Simulation summary

rhombohedral CuGaSi2O6 (No. 146); SevenNet-l3i5 (machine-learned potential); incompressibility 165 GPa
tetragonal K2TeAt6 (No. 87); PET-MAD-S 1.6 (machine-learned potential); incompressibility 9 GPa
tetragonal Hg2Zn3S4Se (No. 119); PBEsol; incompressibility 68 GPa
SmAuO3 (Pm-3m); PET-OMat-S (machine-learned potential); incompressibility 144 GPa
cubic BaCrSe3 (No. 221), at the lattice parameters of BaMoSe3; PET-OMat-S (machine-learned potential); incompressibility 44 GPa
orthorhombic PbCd2HgSe4 (No. 40); PET-OMat-S (machine-learned potential); incompressibility 39 GPa
monoclinic Y2Si2S7 (No. 12); PBEsol; incompressibility 51 GPa
Zn2HgTe3 (P1); PET-OMat-S (machine-learned potential); incompressibility 37 GPa